Within r²SCAN+rVV10 shifted to the HSE06 gap, Ba2SrAl2P4 in #12 is found to have a refractive index at long wavelengths of 2.86, an electronic permittivity of 8.18, a refractive index at 589 nm of 3.24, a birefringence at long wavelengths of 0.100, a birefringence at 589 nm of 0.302 and an onset of direct absorption at 1 per μm of 1.29 eV.
Within r²SCAN+rVV10 shifted to the HSE06 gap, C14H14N2O4 in P-1 is found to have a refractive index at long wavelengths of 1.76, an electronic permittivity of 3.09, a refractive index at 589 nm of 1.80, a birefringence at long wavelengths of 0.420, a birefringence at 589 nm of 0.471 and a Abbe number of 25.
Within r²SCAN+rVV10 shifted to the HSE06 gap, C18H20N4 in #2 is found to have a refractive index at long wavelengths of 1.76, an electronic permittivity of 3.09, a refractive index at 589 nm of 1.80, a birefringence at long wavelengths of 0.421, a birefringence at 589 nm of 0.479 and a Abbe number of 24.
Within r²SCAN+rVV10 shifted to the HSE06 gap, Se2S in P1 is found to have a refractive index at long wavelengths of 2.50, an electronic permittivity of 6.26, a refractive index at 589 nm of 2.91, a birefringence at long wavelengths of 0.604, a birefringence at 589 nm of 0.991 and an onset of direct absorption at 1 per μm of 2.16 eV.
Within r²SCAN+rVV10 shifted to the HSE06 gap, K2SrPaSe4 in #10 is found to have a refractive index at long wavelengths of 2.10, an electronic permittivity of 4.42, a refractive index at 589 nm of 2.19, a birefringence at long wavelengths of 0.115, a birefringence at 589 nm of 0.144 and an onset of direct absorption at 1 per μm of 2.55 eV.
Tl3YCl6 in #5 was studied in r²SCAN+rVV10 shifted to the HSE06 gap, where its refractive index at long wavelengths equals 1.85, its electronic permittivity equals 3.42, its refractive index at 589 nm equals 1.90, its birefringence at long wavelengths equals 0.054, its birefringence at 589 nm equals 0.060 and its Abbe number equals 24.
Within r²SCAN shifted to the HSE06 gap, Nd2MgSnO6 in #14 is found to have a refractive index at long wavelengths of 1.97, an electronic permittivity of 3.88, a refractive index at 589 nm of 2.00, a birefringence at long wavelengths of 0.041, a birefringence at 589 nm of 0.044 and a Abbe number of 45.
K2CaCeSe4 in P2/m was studied in r²SCAN+rVV10 shifted to the HSE06 gap, where its refractive index at long wavelengths equals 2.29, its electronic permittivity equals 5.26, its refractive index at 589 nm equals 2.65, its birefringence at long wavelengths equals 0.227, its birefringence at 589 nm equals 0.455 and its onset of direct absorption at 1 per μm equals 2.16 eV.
Within r²SCAN shifted to the HSE06 gap, ordered Sr0.5Ca0.5N in #12 is found to have a refractive index at long wavelengths of 2.48, an electronic permittivity of 6.16, a refractive index at 589 nm of 1.97, a birefringence at long wavelengths of 0.245, a birefringence at 589 nm of 1.146 and an onset of direct absorption at 1 per μm of 1.36 eV.
Zn2SnSe4 in #82 was studied in r²SCAN+rVV10 shifted to the HSE06 gap, where its refractive index at long wavelengths equals 2.67, its electronic permittivity equals 7.11, its refractive index at 589 nm equals 3.01, its birefringence at long wavelengths equals 0.034, its birefringence at 589 nm equals 0.129 and its onset of direct absorption at 1 per μm equals 1.82 eV.
Within r²SCAN shifted to the HSE06 gap, ordered In0.75Al0.25N in #8 is found to have a refractive index at long wavelengths of 2.44, an electronic permittivity of 5.97, a refractive index at 589 nm of 2.57, a birefringence at long wavelengths of 0.048, a birefringence at 589 nm of 0.159 and an onset of direct absorption at 1 per μm of 1.49 eV.
Within r²SCAN shifted to the HSE06 gap, Li2RuCdH6 in #8 is found to have a refractive index at long wavelengths of 1.83, an electronic permittivity of 3.34, a refractive index at 589 nm of 1.88, a birefringence at long wavelengths of 0.254, a birefringence at 589 nm of 0.290 and a Abbe number of 24.
RbCrP2Se2S5 in #5 was studied in r²SCAN+rVV10 shifted to the HSE06 gap, where its refractive index at long wavelengths equals 2.35, its electronic permittivity equals 5.51, its refractive index at 589 nm equals 2.51, its birefringence at long wavelengths equals 0.169, its birefringence at 589 nm equals 0.232 and its Abbe number equals 9.3.
Within r²SCAN+rVV10 shifted to the HSE06 gap, LaAgPoS in #166 is found to have a refractive index at long wavelengths of 2.96, an electronic permittivity of 8.76, a refractive index at 589 nm of 3.63, a birefringence at long wavelengths of 0.038, a birefringence at 589 nm of 0.098 and an onset of direct absorption at 1 per μm of 2.04 eV.
Ca3SnH2 in #63 was studied in r²SCAN shifted to the HSE06 gap, where its refractive index at long wavelengths equals 3.38, its electronic permittivity equals 11.4, its refractive index at 589 nm equals 3.49, its birefringence at long wavelengths equals 0.243, its birefringence at 589 nm equals 0.599 and its onset of direct absorption at 1 per μm equals 1.23 eV.
Within r²SCAN shifted to the HSE06 gap, CaVO2(PO4) in #14 is found to have a refractive index at long wavelengths of 1.95, an electronic permittivity of 3.81, a refractive index at 589 nm of 2.01, a birefringence at long wavelengths of 0.137, a birefringence at 589 nm of 0.153 and a Abbe number of 22.
RbGd(SeO4)2 in #12 was studied in r²SCAN shifted to the HSE06 gap, where its refractive index at long wavelengths equals 1.61, its electronic permittivity equals 2.60, its refractive index at 589 nm equals 1.63, its birefringence at long wavelengths equals 0.028, its birefringence at 589 nm equals 0.029 and its Abbe number equals 53.
C18H22N8O2S2 in #2 was studied in r²SCAN+rVV10 shifted to the HSE06 gap, where its refractive index at long wavelengths equals 1.81, its electronic permittivity equals 3.28, its refractive index at 589 nm equals 1.86, its birefringence at long wavelengths equals 0.412, its birefringence at 589 nm equals 0.480 and its Abbe number equals 21.
CsRb2AlBi2 in #72 was studied in r²SCAN+rVV10 shifted to the HSE06 gap, where its refractive index at long wavelengths equals 2.91, its electronic permittivity equals 8.48, its refractive index at 589 nm equals 3.19, its birefringence at long wavelengths equals 0.167, its birefringence at 589 nm equals 0.527 and its onset of direct absorption at 1 per μm equals 0.92 eV.
Ba3GeO in Pnma was studied in r²SCAN+rVV10 shifted to the HSE06 gap, where its refractive index at long wavelengths equals 3.73, its electronic permittivity equals 13.9, its refractive index at 589 nm equals 3.17, its birefringence at long wavelengths equals 0.024, its birefringence at 589 nm equals 0.092 and its onset of direct absorption at 1 per μm equals 0.65 eV.
Within r²SCAN+U shifted to the HSE06 gap, HgFeNpO6 in #102 is found to have a refractive index at long wavelengths of 2.55, an electronic permittivity of 6.48, a refractive index at 589 nm of 2.90, a birefringence at long wavelengths of 0.019, a birefringence at 589 nm of 0.069 and an onset of direct absorption at 1 per μm of 2.07 eV.
Within r²SCAN shifted to the HSE06 gap, alpha-Mg4B2S6O25 is found to have a refractive index at long wavelengths of 1.58, an electronic permittivity of 2.50, a refractive index at 589 nm of 1.59, a birefringence at long wavelengths of 0.017, a birefringence at 589 nm of 0.017 and a Abbe number of 92.
Within r²SCAN shifted to the HSE06 gap, LiAgO2 in #131 is found to have a refractive index at long wavelengths of 2.41, an electronic permittivity of 5.83, a refractive index at 589 nm of 2.62, a birefringence at long wavelengths of 0.087, a birefringence at 589 nm of 0.116 and an onset of direct absorption at 1 per μm of 3.11 eV.
Rb2Cr2GeSe6 in #12 was studied in r²SCAN+rVV10 shifted to the HSE06 gap, where its refractive index at long wavelengths equals 2.77, its electronic permittivity equals 7.69, its refractive index at 589 nm equals 2.81, its birefringence at long wavelengths equals 0.441, its birefringence at 589 nm equals 0.084 and its onset of direct absorption at 1 per μm equals 1.61 eV.